At the DFT-LDA level, a bilayer of α-In2Se3-type In2S3 (fourfold side up) on α-In2Se3-type In2S3 (fourfold side down) midway between AbBcA BaCcB and AbBcA CbAaC stacking (sites lettered from the bottom, anions in capitals) (remark: not checked against measurements; a layer's own planes slip at some shifts, so it may keep its form only by symmetry) shows an E − E(AbBcA BaCcB) of 22.70 meV per unit cell and an interlayer gap Δz between the interfacial atomic planes of 2.922 Å. According to HSE06-D3(BJ) on r²SCAN+rVV10 geometries, a bilayer of α-In2Se3 (fourfold side up) on α-In2Se3 (fourfold side down) in AbBcA AcBbA stacking (at -1% biaxial strain, sites lettered from the bottom, anions in capitals) (remark: not checked against measurements; a layer's own planes slip at some shifts, so it may keep its form only by symmetry; sensitive to the layer spacing, which this method didn't relax) has an E − E(AbBcA BaCcB) of 154.18 meV per unit cell.